Calculated properties

thermal ALD of TiSi2 on Si-terminated C49-TiSi2(021) (axes a < c < b) from Ti(N(CH3)2)3Cp, then SiHCl3, then H2, doses: 10 Pa for 2 s then 100 Pa for 10 s then 100 Pa for 10 s, with 5 s purges by a mean-field microkinetic model on rev-vdW-DF2 (worse than guessing on published processes) (remark: this model missed its lab check; the model has no sink for the precursor's carbon, so any that stays limits growth; some by-products' volatility is assumed; etching, with solid Si3N4 favoured; that may be false, as this functional puts deposition too far uphill) => net Si growth per cycle (300 °C) -0.36 atoms/nm², net Ti growth per cycle (300 °C) -0.18 atoms/nm²
thermal ALD of Ti5Si3 on Si/Ti-terminated Ti5Si3(0001) from Ti(C6H6)2, then Si2Cl6, then H2, doses: 10 Pa for 2 s then 100 Pa for 10 s then 100 Pa for 10 s, with 5 s purges by a mean-field microkinetic model on optB88-vdW//rev-vdW-DF2 (worse than guessing on published processes) (remark: this model missed its lab check; growth from the precursor alone may be false; the model has no sink for the precursor's carbon, so any that stays limits growth; some by-products' volatility is assumed; saturation is unsure, as dense layers rebuild the surface; no growth of Ti5Si3; that may be false, as this functional puts deposition too far uphill) => net Si growth per cycle (200 °C) -0.0065 atoms/nm², net Ti growth per cycle (200 °C) -0.011 atoms/nm²